Computed values

Calculations on WSiAs (P4/nmm) with r²SCAN yield a density of states within about 0.2 eV of the Fermi level of 0.483 states/eV per atom.
With LAK, we obtain for WZrN2 (Pmma) a computed band gap of 0.00 eV.
Calculations on thallium gallium disulfide (TlGaS2) (I4/mcm) with PET-OMAD-S (machine-learned potential) yield a volume of 22.9 Å³/atom.
Calculations on TiTaNbNi9 (P4mm) with r²SCAN yield a density of states within about 0.4 eV of the Fermi level of 0.896 states/eV per atom.